formula & symmetry & functional & result \\
\hline
Cs$_{2}$KMoBr$_{6}$ & Fm-3m, cubic & r2SCAN+U+rVV10 shifted to the HSE06 gap & photon energy hν at the 10 per micron onset of direct absorption 4.47 eV; optical absorption coefficient for vertical transitions at a wavelength of 589 nm 0.00 per μm; ideal PCE at 0.5 μm absorber thickness (direct transitions only) 0.1 % \\
shandite (Ni$_{3}$Pb$_{2}$S$_{2}$) & - & DFT-r2SCAN & bare conduction-electron plasma energy E$_{p}$ 2.04 eV; unscreened plasma energy (minimum over polarisation directions) 1.91 eV; total solar absorptance of an opaque surface 48 %; visible light transmittance of a 10 nm film 25 %; average interband ε₂ between 800 and 2500 nm 31 \\